| Formula | Case | Method | Remark | Result |
|---|---|---|---|---|
| α-cristobalite SiO$_{2}$(101) with a surface Si-H density of 4.9 nm⁻² | reaction Si-H* + MoOCl4 → Si-(MoOCl4·H)*, 1.63 nm² surface unit cell | r²SCAN+rVV10 | not checked against measurements | reaction energy (from the separated reactants to the adsorbed products) -0.55 eV |
| CuAu-type InGaAs$_{2}$ | C$_\text{As}$-C$_\text{As}$ complex, In and Ga in alternate (001) planes (the real alloy is mostly random), charge +2, atom: C with 1 C at 1.26 Å and 1 Ga at 2.03 Å, part of the defect | r²SCAN ΔSCF | such values missed their lab check; one k-point can split like atoms by about 0.3 eV | core-level C 1s binding-energy shift (relative to C on As's site at charge -1) 1.64 eV; initial-state part of the C 1s shift (relative to C on As's site at charge -1) 1.04 eV; final-state (screening) part of the C 1s shift (relative to C on As's site at charge -1) 0.60 eV |